formula & space group & method & B K-edge XLD [Mb] \\
\hline
Au2AlBS4 & I-4, No. 82 & BSE on r2SCAN & 3.71 \\